Computed values

* amorphous hafnium silicon zirconium oxynitride (Si/(Hf+Si+Zr) = 0.15, Zr/(Hf+Si+Zr) = 0.08, N/(N+O) = 0.22): r2SCAN with HSE06's shift (remark: a learned potential made the glass) theoretical optical band gap Eg from the Tauc plot 3.90 eV, index of refraction (n) for 633 nm light 2.135
* amorphous In₀.₆₂Zn₀.₃₈O₁.₃₁: r2SCAN (remark: a learned potential made the glass) static relative permittivity 13.6